{"formula": "rhombohedral FeLiSe2", "sg": "R3m", "xc": "r2SCAN+rVV10", "net magnetic moment μ [μB per atom]": 0.00}
{"formula": "beta-HgS", "sg": "F-43m", "xc": "PBE", "net magnetic moment μ [μB per atom]": 0.00}